Calculated properties

W on Ga's site with added H near the interface of amorphous SiO2 on β-Ga2O3(-201), at a depth of 2.6 Å inside the β-Ga₂O₃, measured from interface 1 by DFT-HSE06 (remark: one site in one model) => spin-only total magnetic moment of the supercell, charge state +2 2 μ_B, max. Hirshfeld spin per atom (W, q = +2) 1.52 μ_B
dangling bond on a Si atom bonded to three N, with H added, near the interface of Si₃N₄ on the polar orientations of Al₀.₂₅Ga₀.₇₅N, Al₀.₂₅Ga₀.₇₅N(000-1)/a-Si₃N₄, N face, interface 2, distance 5.1 Å into a-Si₃N₄ by DFT-HSE06 (remark: one site in one model) => spin-only total magnetic moment of the supercell, charge state 0 0.00 μ_B
free-standing graphene with a four-atom hole (one C and its three neighbours) whose 6 rim atoms each carry one H, periodic sheet of 74 atoms per cell by HSE06-D3(BJ) on r2SCAN+rVV10 geometries => total spin magnetic moment 2 μ_B
(NO)_S defect in isolated 1L 1T-SnS₂ by DFT-HSE06 (remark: such sites, shapes and spins missed their lab check) => total magnetic moment (spin only) in charge state +1 2 μ_B, total magnetic moment (spin only) in charge state 0 1 μ_B, total magnetic moment (spin only) in charge state -1 0.0 μ_B
one Br atom on free-standing graphene with a two-atom vacancy, at its landing spot on the sheet by rev-vdW-DF2 on r2SCAN+rVV10 geometries (remark: the spin state depends on the k-mesh) => total spin magnetic moment 0.00 μ_B
interstitial O near the interface of amorphous Al2O3 on amorphous In3GaZn2O8, 1.4 Å into the amorphous Al2O3 from interface 2, bonded to 1 Al + 2 O at charge +2, bonded to 3 Al + 1 In at charge -2 by DFT-HSE06 (remark: one site in one model) => spin-only total magnetic moment of the supercell, charge state +1 1 μ_B, length of the shortest bond formed by the O atom, with O, in the +1 charge state 1.308 angstrom, partial charge of the oxygen atom from intrinsic atomic orbitals, charge state +1 -0.17 e, max. Hirshfeld spin per atom (O, q = +1) 0.48 μ_B
N on O's site near the interface of amorphous Al2O3 on amorphous InGaZn4O7, 6.4 Å into the amorphous InGaZn4O7 from interface 1, at a site bonded to 1 Ga + 1 In + 2 Zn by DFT-HSE06 (remark: one site in one model) => spin-only total magnetic moment of the supercell, charge state +1 0.00 μ_B, nearest-neighbor distance of the N atom, to O, charge state +1 1.454 angstrom, partial charge of the nitrogen atom from intrinsic atomic orbitals, charge state +1 -0.56 e
O_i near Al₂O₃/Ga-terminated GaAs(001), 2.4 Å into the GaAs from interface 2, the lower cation-terminated (001) face of GaAs against Al2O3, bonded to 1 As + 1 Ga at charge 0, bonded to 4 Ga at charge -2 by DFT-HSE06 (remark: one site in one model) => spin-only total magnetic moment of the supercell, charge state 0 0.00 μ_B, nearest-neighbor distance of the O atom, to As, charge state 0 1.764 angstrom, partial charge of the oxygen atom from intrinsic atomic orbitals, charge state 0 -0.82 e
interstitial oxygen near the interface between amorphous HfO₂ and the underlying amorphous In₃GaZn₂O₈, d = 1.0 Å from interface 1 (a-HfO₂ side), Hf_2O_1Zn_1 neighbour shell at q = +2, Hf_1In_1Zn_1 at q = -2 by DFT-HSE06 (remark: one site in one model) => spin-only total magnetic moment of the supercell, charge state +1 1 μ_B, length of the shortest bond formed by the O atom, with O, in the +1 charge state 1.300 angstrom, partial charge of the oxygen atom from intrinsic atomic orbitals, charge state +1 -0.27 e, max. Hirshfeld spin per atom (O, q = +1) 0.54 μ_B
C_O with added F near the a-HfO₂/a-InGaZnO₄ interface, at a depth of 3.1 Å in amorphous InGaZnO₄ from interface 1 by DFT-HSE06 (remark: one site in one model) => spin-only total magnetic moment of the supercell, charge state +3 0.00 μ_B
W interstitial impurity inside a free-standing trigonal-prismatic (2H) MoS₂ monolayer by DFT-HSE06 (remark: the same atoms are lower as another defect; such sites, shapes and spins missed their lab check) => total magnetic moment (spin only) in charge state -1 1 μ_B, d_min(W–Mo) in charge state -1 2.26 angstrom, Bader charge of the W atom in charge state -1 1.08 e
Y_Hf near the a-HfO₂/a-InGaZn₄O₇ interface, interface 1, depth 0.7 Å into a-HfO₂, 5 oxygen neighbors by DFT-HSE06 (remark: one site in one model) => spin-only total magnetic moment of the supercell, charge state 0 1 μ_B, nearest-neighbor distance of the Y atom, to O, charge state 0 2.127 angstrom, partial charge of the yttrium atom from intrinsic atomic orbitals, charge state 0 1.18 e, max. Hirshfeld spin per atom (O, q = 0) 0.68 μ_B
As dangling bond (backed by two Ga and one In) with S in place of the As near the interface of Al2O3 on In0.5Ga0.5As(110), interface 1 (upper (110) face of In₀.₅Ga₀.₅As under Al₂O₃), 0.6 Å into In₀.₅Ga₀.₅As by DFT-HSE06 (remark: one site in one model) => spin-only total magnetic moment of the supercell, charge state +1 1 μ_B, nearest-neighbor distance of the S atom, to Ga, charge state +1 2.306 angstrom, partial charge of the sulfur atom from intrinsic atomic orbitals, charge state +1 -0.36 e, max. Hirshfeld spin per atom (As, q = +1) 0.68 μ_B
V_Si + 2H complex near the amorphous SiO₂/amorphous InGaZnO₄ interface, at a depth of 1.8 Å in amorphous SiO₂ from interface 1 by DFT-HSE06 (remark: one site in one model) => spin-only total magnetic moment of the supercell, charge state -2 0.00 μ_B
a Ga vacancy with added 2 H near the interface of pseudomorphic Al0.25Ga0.75N on GaN(0001), 4.2 Å into the Al0.25Ga0.75N from interface 1, the Ga face, (0001), of GaN against Al0.25Ga0.75N by DFT-HSE06 (remark: one site in one model) => spin-only total magnetic moment of the supercell, charge state 0 1 μ_B, max. Hirshfeld spin per atom (N, q = 0) 0.72 μ_B
N vacancy plus H close to the interface between Si₃N₄ and a polar face of GaN, 3.9 Å deep in GaN, interface 1, Ga-face (0001) GaN/Si₃N₄ by DFT-HSE06 (remark: one site in one model) => spin-only total magnetic moment of the supercell, charge state -1 1 μ_B, nearest-neighbor distance of the H atom, to Ga, charge state -1 1.587 angstrom, partial charge of the hydrogen atom from intrinsic atomic orbitals, charge state -1 -0.14 e, max. Hirshfeld spin per atom (Ga, q = -1) 0.23 μ_B
an adatom of Al on free-standing monolayer arsenene (buckled honeycomb) by DFT-HSE06 (remark: such sites, shapes and spins missed their lab check) => total magnetic moment (spin only) in charge state +1 0.0 μ_B, d_min(Al–As) in charge state +1 2.37 angstrom, z(Al) − z(outer atomic plane), charge state q = +1 0.09 angstrom, Bader charge of the Al atom in charge state +1 1.94 e, total magnetic moment (spin only) in charge state 0 1 μ_B, d_min(Al–As) in charge state 0 2.38 angstrom
C_Si near the 4H-SiC(0001)/Al₂O₃ interface, Si-face (0001) 4H-SiC/Al₂O₃ interface 1, 1.0 Å into the 4H-SiC, 3C+1O coordination by DFT-HSE06 (remark: one site in one model) => spin-only total magnetic moment of the supercell, charge state -2 0.00 μ_B, length of the shortest bond formed by the C atom, with C, in the -2 charge state 1.652 angstrom, partial charge of the carbon atom from intrinsic atomic orbitals, charge state -2 -0.23 e
free-standing monolayer 1H-MoSe2 with one Se vacancy in the upper face, periodic sheet of 80 atoms per cell by r2SCAN+rVV10 => total spin magnetic moment 0.00 μ_B, radius of the widest straight channel through the sheet (to the nuclei) 1.83 Å, largest displacement of an atom as the defect relaxes 0.16 Å
Mo_Al defect near the amorphous Al₂O₃/1L MoS₂ interface, interface 1, depth 2.0 Å into a-Al₂O₃, 4 oxygen neighbors by HSE06+D3(BJ) (remark: one site in one model) => spin-only total magnetic moment of the supercell, charge state +1 2 μ_B, nearest-neighbor distance of the Mo atom, to O, charge state +1 1.853 angstrom, partial charge of the molybdenum atom from intrinsic atomic orbitals, charge state +1 1.62 e, max. Hirshfeld spin per atom (Mo, q = +1) 1.60 μ_B
one P atom on free-standing monolayer h-BN with a six-atom hole (one ring) whose 6 rim atoms each carry one H, where it lands by rev-vdW-DF2 on r2SCAN+rVV10 geometries => total spin magnetic moment 1 μ_B
copper substituting for silicon with added hydrogen close to the interface between SiO₂ and Si(001), Si side of interface 1, d = 3.6 Å by DFT-HSE06 (remark: one site in one model) => spin-only total magnetic moment of the supercell, charge state -1 1 μ_B, max. Hirshfeld spin per atom (Cu, q = -1) 0.18 μ_B
interstitial oxygen close to the interface of o-Hf₀.₅Zr₀.₅O₂(100) with amorphous SiO₂, 1.3 Å past interface 1 into the amorphous SiO₂, for q = 0 bound to 1 O + 1 Si, for q = -2 bound to 1 Hf + 1 Si by DFT-HSE06 (remark: one site in one model) => spin-only total magnetic moment of the supercell, charge state -2 0.00 μ_B, nearest-neighbor distance of the O atom, to Si, charge state -2 1.592 angstrom, partial charge of the oxygen atom from intrinsic atomic orbitals, charge state -2 -0.89 e
lone tantalum (Ta) atom on free-standing pristine monolayer 1H-MoS₂, lattice stretched 2% in both in-plane directions, at its most stable site by r2SCAN+rVV10 (remark: a lower state that displaces an atom of the sheet isn't counted) => total magnetic moment 1 μ_B